Computed values

When Re in solid solution in tungsten carbide in P6̄m2 (rich limits set by the pure elements or spontaneous vacancies, ignoring other compounds) is calculated with PBEsol on r²SCAN geometries (remark: the same calculation in r2SCAN missed its lab check), the equilibrium activation energy of diffusion by W vacancies, from its most stable site (W-rich) is 10.84 eV and the equilibrium activation energy of diffusion by W vacancies, from its most stable site (C-rich) is 10.35 eV.